Formula	Space group	System	Functional	Remark	Computed electronic band gap [eV]	observed
Sc3AuAl2	P4/mmm	(110) surface, 7.2 Å film	HSE06	-	0.00	-
ScSbSe	-	(110)-oriented film, about 11 Å thick (on the ordered crystal's own axes), with Al for the outermost Sc	LDA	-	0.00	-
Ga2Se5	C2/m	-	LDA	-	0.89	-
GaIrFe(10-10) surface	P-62m	10.3 Å film	HSE06	-	0.00	-
GaGeTe3	P-31m	-	HISS	-	0.70	-
ordered Mg0.5Cd0.5S	P-4m2	-	PBEsol0	-	3.78	-
MgAg2SiTe4	I-42m	(100) surface, 6.3 Å film	PBEsol	doubtful: the cells may differ in a second way, such as a distortion that only some of them made, so their differences needn't come from the stated change	1.77	-
LaMg5Ba4(110) surface	P4/mmm	11.8 Å film	HSE06	-	0.00	-
C14 Laves phase Na2K(10-10) surface	-	6.3 Å film	HSE06	-	0.00	-
CoNiAuAgSn4	Cm	-	HSE06	-	0.00	-
Ag2FeLa5	-	(010)-oriented film, about 12 Å thick (on the ordered crystal's own axes), with Ce for the outermost La	PBEsol	-	0.00	-
marrite (PbAgAsS3)	-	-	vdW-DF-C09	-	1.23	-
GaCsBr4	Pnma	-	HSE12	-	5.14	-
Sn2Ir2Ba	-	(010)-oriented film, about 12 Å thick (on the ordered crystal's own axes), with Pb for the outermost Sn	PBEsol	-	0.00	-
Sc5YS6	C2/m	-	BEEF-vdW	-	0.00	-
La4PoTe3	Pm-3m	-	r2SCAN	-	0.00	-
CsI2Br(001) surface	Pnma	14.5 Å film	HSE06	-	3.07	-
Y4IrAg3	P4/mmm	(110) surface, 7.4 Å film	r2SCAN	-	0.00	-
HgZnSe2	Cm	(010) surface, 10.3 Å film	HISS	-	2.03	-
LaO(001) surface	I-43m	11.1 Å film	HSE06	-	0.00	bulk LaO (NaCl type, Fm-3m): band gap 0 eV (metallic, no gap)
TlKSe3	Cmc21	-	HISS+SOC	-	1.31	-
PdSrAs	P63/mmc	-	HISS	-	0.00	-
Al4Pt2Ti(10-11) surface	R-3m	10.9 Å film	HSE06	-	0.00	-
CsVO3	Pbcm	(010) surface, 12.1 Å film	HSEsol	-	4.51	bulk CsVO3 (Pbcm): optical gap 3.37 eV (powder, indirect transition, Tauc plot)